Simulation summary

Formula	Symmetry	Method	Average DOS within approximately ±0.2 eV of the Fermi level [states/eV per atom]
Mo2TaTi	No. 63	HSE12	0.996